DFT results

At the transition-state theory on optB88-vdW//r2SCAN+rVV10 level, MoO2Cl2 adsorbed on a full inhibitor layer of (dimethylamino)trimethylsilane (bound by SiMe3(NMe2) + H* → SiC3H9* + C2H7N; 2.8 per nm²) on amorphous SiO2 with 4.1 OH per nm² (1.45 nm² cell, gas at 10 Pa) (remark: not checked against measurements; one patch of a glass that a learned potential made; the slab has a lower form; with estimated vibrations) shows a log10 θ$_{mol}$,eq (fractional, non-reactive) at 400 °C of -9.1.

According to transition-state theory on ωB97M-V//r2SCAN+rVV10, tricarbonyl(1,3-cyclohexadiene)ruthenium adsorbed on OH/NH-covered β-Si$_3$N$_4$(0001), with 6.0 OH nm⁻² and 6.0 NH nm⁻² (cell footprint 1.50 nm², gas pressure set to 10 Pa) (remark: not checked against measurements; the slab has a lower form) has a log10 θ$_{mol}$,eq (fractional, non-reactive) at 250 °C of -8.0.

According to transition-state theory on r2SCAN+rVV10, chlorotrimethylsilane adsorbed on clean ruthenium (0001) surface (cell footprint 1.01 nm², gas pressure set to 10 Pa) has a log10 θ$_{mol}$,eq (fractional, non-reactive) at 250 °C of -4.0.

At the transition-state theory on rev-vdW-DF2//r2SCAN+rVV10 level, HCOOH adsorbed on clean tungsten (110) surface (cell footprint 1.13 nm², gas pressure set to 10 Pa) (remark: this method missed its lab check on desorption) shows a log10 θ$_{mol}$,eq (fractional, non-reactive) at 250 °C of 0.0.

At the transition-state theory on rev-vdW-DF2//r2SCAN+rVV10 level, isopropoxodimethylaluminium adsorbed on a full inhibitor layer of butanethiol (bound by BuSH → C4H9S* + ½ H2; 6.1 per nm²) on clean copper (111) surface (cell footprint 1.48 nm², gas pressure set to 10 Pa) (remark: not checked against measurements; with estimated vibrations) shows a log10 θ$_{mol}$,eq (fractional, non-reactive) at 250 °C of -11.0.

At the transition-state theory on HSE06-D3(BJ)//r2SCAN+rVV10 level, tetrakis(tert-butoxo)hafnium adsorbed on a full inhibitor layer of acetic acid (bound by AcOH + OH* → C2H3O2* + H2O; 6.7 per nm²) on amorphous HfO$_2$ with 6.7 OH per 100 Å² of surface (cell footprint 1.19 nm², gas pressure set to 10 Pa) (remark: not checked against measurements; crowded by its periodic images; one patch of a glass that a learned potential made; with estimated vibrations) shows a log10 θ$_{mol}$,eq (fractional, non-reactive) at 250 °C of -9.0.

At the transition-state theory on rev-vdW-DF2//r2SCAN+rVV10 level, tetrakis(dimethylamido)hafnium adsorbed on a full inhibitor layer of butanethiol (bound by BuSH → C4H9S* + ½ H2; 5.9 per nm²), less one molecule per cell, on clean molybdenum (110) surface (cell footprint 1.54 nm², gas pressure set to 10 Pa) (remark: not checked against measurements; with estimated vibrations) shows a log10 θ$_{mol}$,eq (fractional, non-reactive) at 250 °C of -11.2.

According to transition-state theory on rev-vdW-DF2//r2SCAN+rVV10, HfCl4 adsorbed on a full inhibitor layer of 3-hexyne (bound by hexyne + H* → C6H11*; 2.7 per nm²) on amorphous MoO$_3$, OH coverage 4.1 nm⁻² (native MoOx model) (cell footprint 1.46 nm², gas pressure set to 10 Pa) (remark: not checked against measurements; one patch of a glass that a learned potential made; with estimated vibrations) has a log10 θ$_{mol}$,eq (fractional, non-reactive) at 250 °C of -6.1.

According to transition-state theory on rev-vdW-DF2//r2SCAN+rVV10, Mo(CO)6 adsorbed on amorphous TiO$_2$ with 4.1 OH per 100 Å² of surface (cell footprint 1.46 nm², gas pressure set to 10 Pa) (remark: not checked against measurements; one patch of a glass that a learned potential made) has a log10 θ$_{mol}$,eq (fractional, non-reactive) at 250 °C of -8.7.

At the transition-state theory on ωB97M-V//r2SCAN+rVV10 level, isopropoxodimethylaluminium adsorbed on a full inhibitor layer of acetylacetone (enol) (bound by Hacac + OH* → C5H7O2* + H2O; 3.6 per nm²) on amorphous Al$_2$O$_3$ with 7.2 OH per 100 Å² of surface (cell footprint 1.11 nm², gas pressure set to 10 Pa) (remark: not checked against measurements; one patch of a glass that a learned potential made; the slab has a lower form; with estimated vibrations) shows a log10 θ$_{mol}$,eq (fractional, non-reactive) at 250 °C of -1.5.

At the transition-state theory on r2SCAN+rVV10 level, bis(ethylcyclopentadienyl)ruthenium adsorbed on a full inhibitor layer of aniline (bound by aniline + OH* → C6H6N* + H2O; 3.9 per nm²), less one molecule per cell, on amorphous Ta$_2$O$_5$ with 4.7 OH per 100 Å² of surface (cell footprint 1.27 nm², gas pressure set to 10 Pa) (remark: not checked against measurements; crowded by its periodic images; one patch of a glass that a learned potential made; the slab has a lower form; with estimated vibrations) shows a log10 θ$_{mol}$,eq (fractional, non-reactive) at 250 °C of -8.0.

According to transition-state theory on optB88-vdW//r2SCAN+rVV10, HfCl4 adsorbed on a full inhibitor layer of butanal (bound by butanal → C4H7O* + H*; 3.8 per nm²) on bare C54-TiSi2(001) (1.57 nm² cell, gas at 10 Pa) (remark: not checked against measurements; the inhibitors move aside, over an unknown barrier; the slab has a lower form; with estimated vibrations) has a log10 θ$_{mol}$,eq (fractional, non-reactive) at 250 °C of -0.1.

At the transition-state theory on rev-vdW-DF2//r2SCAN+rVV10 level, MoCl5 adsorbed on a full inhibitor layer of butanal (bound by butanal → C4H7O* + ½ H2; 5.6 per nm²) on bare TiN(100) (1.78 nm² cell, gas at 10 Pa) (remark: not checked against measurements; each molecule is taken to wait as the bound ion; the adsorbed precursor is ionized, so this holds only at about one per cell; with estimated vibrations) shows a log10 θ$_{mol}$,eq (fractional, non-reactive) at 400 °C of -5.9.

According to transition-state theory on rev-vdW-DF2//r2SCAN+rVV10, butanal adsorbed on Si(100)-(2×1):H with one H per dimer atom (cell footprint 1.18 nm², gas pressure set to 10 Pa) (remark: not checked against measurements) has a log10 θ$_{mol}$,eq (fractional, non-reactive) at 250 °C of -9.7.

According to transition-state theory on r2SCAN+rVV10, H2 adsorbed on hydroxylated monoclinic ZrO2(-111), with 4.5 bridging OH per nm², carrying the product of Mo(CO)6 → Mo(CO)5* + CO (1.33 nm² cell, gas at 10 Pa) (remark: not checked against measurements) has a log10 θ$_{mol}$,eq (fractional, non-reactive) at 250 °C of -7.9.

At the transition-state theory on optB88-vdW//r2SCAN+rVV10 level, HfCl4 adsorbed on a full inhibitor layer of bis(dimethylamino)dimethylsilane (bound by SiMe2(NMe2)2 + H* → SiC4H12N* + C2H7N; 1.4 per nm²) on Cu$_2$O(100) surface bearing 5.6 bridging OH groups per nm², representing the native oxide of copper (cell footprint 1.43 nm², gas pressure set to 10 Pa) (remark: not checked against measurements; with estimated vibrations) shows a log10 θ$_{mol}$,eq (fractional, non-reactive) at 250 °C of -0.1.